Co (P63/mmc), cleavage through a sheet of Ti on Co sites in the (0001) plane, 4.78 Ti per nm² or 1 per 4 primitive cells of the plane, neutral cell, cut between atomic planes 1.98 Å apart; r2SCAN+rVV10 on rescaled PBEsol geometries (remark: not checked against measurements); ideal work of separation to form two relaxed surfaces 4.96 J/m^2